Calculated properties

With r²SCAN+SOC, we obtain for La2AgBi (space group P4/mmm) an electronic density of states near the Fermi level (within about 0.4 eV) of 0.846 states/eV per atom.
Calculations on a neutral C vacancy (site 3 of 4) in ZrSi2C3 (space group Pmm2) (48-atom cell, from the pure elements) with r2SCAN yield a formation energy of 0.15 eV.